Computed values

DFT-PBEsol predicts that the (111) AuCu3-type Pu3Ga surface (5.1 Å film) (remark: not the ground state) has a calculated band gap of 0.00 eV. DFT-HSE06 gives Mg5CdHg2Se8 (space group Cm, #8) a calculated band gap of 1.52 eV. DFT-HSE06 gives the (010) Fe2Zr3Si4 surface (space group C2/m, #12) (3.9 Å film) a calculated band gap of 0.00 eV. DFT-HSE06 gives the (100) InGaBSb3 surface (space group Imm2, #44) (6.2 Å film) a calculated band gap of 0.00 eV. DFT-HSE06 predicts that the (11-20) MgCdSeTe surface (space group R3m, #160) (6.6 Å film) has a calculated band gap of 2.74 eV. DFT-HSE06 gives an ultrathin sheet of GeSbTe3 (space group R3m, #160) (1 layer) a calculated band gap of 0.00 eV. DFT-PBEsol gives the (110) YSc2InN4 surface (space group Imma, #74) (4.6 Å film) a calculated band gap of 1.12 eV. DFT-HSE06 predicts that a (11-20)-cut slab of NaAcTe2 (about 9 Å thick ({110} on the underlying cubic axes), with Sb for the outermost Ac) has a calculated band gap of 1.66 eV. HISS predicts that UB12 (space group Fm-3m) has a calculated band gap of 0.00 eV. Experiment gives it a band gap of 0 eV (cubic UB12 type, a metal, no gap). DFT-HSE06 predicts that Zr5Ru4Cu (space group P4/mmm, #123) has a calculated band gap of 0.00 eV. HISS predicts that an ultrathin sheet of MgSnGe2O6 (space group R3, #146) (2 layers) has a calculated band gap of 4.81 eV. DFT-HSE06 predicts that the (001) BaCdS2 surface (space group Pnma, #62) (13.8 Å film) has a calculated band gap of 3.03 eV. DFT-PBEsol gives the (11-20) SrLaPd2As2 surface (space group P-3m1, #164) (8.6 Å film) a calculated band gap of 0.00 eV. DFT-r2SCAN predicts that the (101) surface of Ba3Mg2 (space group P4/mmm) (8.4 Å film) has a calculated band gap of 0.00 eV. DFT-HSE06 gives the (100) Hg2Zn3S2Te3 surface (space group Imm2, #44) (8.4 Å film) a calculated band gap of 1.48 eV. HSEsol predicts that Nb2W3Mo4 (space group P-3m1, #164) has a calculated band gap of 0.00 eV. GW (G0W0 from r²SCAN) gives a sheet of As2Se3 (space group P-3m1) (1 layer) a calculated band gap of 1.29 eV. When bulk As2Se3 (amorphous) is measured, the optical gap is 1.76 eV (300 K, liquid quenched). BLYP predicts that Mo3WPt4 (space group Fmm2) has a calculated band gap of 0.00 eV. DFT-HSE06 gives a (110) film of Pt3Cu (about 10 Å thick ({100} on the underlying cubic axes), with Ni for the outermost Pt) a calculated band gap of 0.00 eV. DD-RSH-CAM gives yttrium digermanate (space group P43212, #96) a calculated band gap of 7.72 eV. HSE12 predicts that BaOsCoO6 (space group P312, #149) has a calculated band gap of 2.10 eV. HISS gives Ti13Ni2 (space group P-1) a calculated band gap of 0.00 eV. DFT-HSE06 predicts that the (001) Sr2Ga3 surface (space group Cmcm, #63) (10.8 Å film) has a calculated band gap of 0.00 eV. HISS gives the (010) surface of W2CoNi (space group C2/m) (8.3 Å film) a calculated band gap of 0.00 eV.